Computed values

When Rb3Al4SbBr12 (space group I23) is calculated with hybrid DFT (HSE06), the computed minimum direct energy gap is 4.66 eV.